Simulation summary

Formula & System & Method & Remark & Energy of segregation from the same kind of site in bulk TiSi$_2$ to the most stable site (negative if bound) [eV] \\
\hline
S on Ti sites of the (011) twin boundary in the C54 polymorph of TiSi$_2$ & solute loading 0.88 atoms nm⁻², a the shortest axis, c the longest & RPBE & not checked against measurements & -0.65 \\